Simulation summary

CaSi2H4I2 [C2/m]
functional: r²SCAN+rVV10
ρ: 3.05 g/cm3
decomposition energy ΔE_d (compound minus competing phases): 39 meV per atom
cohesive energy: 3.25 eV/atom

Ra3Al2Ge2 (radium aluminum germanide) [No. 71]
functional: r2SCAN
ρ: 6.05 g/cm3
decomposition energy ΔE_d (compound minus competing phases): -17 meV per atom
cohesive energy: 3.21 eV/atom
electronic density of states at the Fermi level N(E_F): 0.39 per eV per atom

Cl3Cs2ISn [No. 36]
functional: r²SCAN+rVV10
ρ: 3.69 g/cm3
decomposition energy ΔE_d (compound minus competing phases): 22 meV per atom
cohesive energy: 3.22 eV/atom

LiPaN2 [I41/amd]
functional: optB86b-vdW
ρ: 7.94 g/cm3
decomposition energy ΔE_d (compound minus competing phases): -169 meV per atom

Rh2ZnH2 (rhodium zinc hydride) [No. 139]
functional: r2SCAN
ρ: 9.97 g/cm3
decomposition energy ΔE_d (compound minus competing phases): 69 meV per atom
cohesive energy: 3.51 eV/atom
electronic density of states at the Fermi level N(E_F): 0.31 per eV per atom

sodium borofluoride (NaBF4) [No. 88]
functional: r2SCAN
ρ: 2.84 g/cm3
cohesive energy: 4.96 eV/atom
lab value: NaBF4 (orthorhombic, Cmcm): density 2.47 g/cm³ (293 K)

LuNi2Si2 (lutetium nickel silicide) [No. 139]
functional: r2SCAN
ρ: 8.12 g/cm3
decomposition energy ΔE_d (compound minus competing phases): -68 meV per atom
cohesive energy: 5.44 eV/atom
electronic density of states at the Fermi level N(E_F): 0.59 per eV per atom

Ta2V3Os intermetallic [No. 166]
functional: r2SCAN
ρ: 12.92 g/cm3
decomposition energy ΔE_d (compound minus competing phases): -60 meV per atom
cohesive energy: 6.71 eV/atom
electronic density of states at the Fermi level N(E_F): 0.62 per eV per atom